Computed values

| formula | symmetry | system | theory | result | expt. |
|---|---|---|---|---|---|
| Zn4SSe3 | Pmm2, No. 25 | - | rev-vdW-DF2 | a-axis lattice constant 3.615 Å; b lattice parameter 3.632 Å; unit-cell parameter c 12.62 Å; mass per unit volume 5.316 g/cm3; nearest-neighbor distance averaged over all atoms 2.511 Å; minimum first-shell distance around Se 2.550 Å | - |
| ScAlO3 | R32, No. 155 | ε_biax = -1% in the (0001) plane | PBE | a-axis lattice constant 5.060 Å; unit-cell parameter c 13.81 Å; mass per unit volume 3.901 g/cm3; nearest-neighbor distance averaged over all atoms 1.963 Å; minimum first-shell distance around O 1.913 Å; first-shell O bond distance (max.) 2.019 Å | unstrained ScAlO3 (perovskite, Pnma): density = 4.28 g/cm³ |
| TaNb3O8 | Pmmm | +1% biaxial strain in the (001) plane | r²SCAN | a-axis lattice constant 2.927 Å; b lattice parameter 7.051 Å; unit-cell parameter c 6.961 Å; mass per unit volume 6.792 g/cm3; nearest-neighbor distance averaged over all atoms 2.021 Å; minimum first-shell distance around Ta 1.989 Å | - |
| CoNi3B2 | C2, No. 5 | - | PBE | a-axis lattice constant 6.534 Å; b lattice parameter 4.972 Å; unit-cell parameter c 6.532 Å; mass per unit volume 8.135 g/cm3; nearest-neighbor distance averaged over all atoms 2.112 Å; conventional-cell β 99.10 ° | - |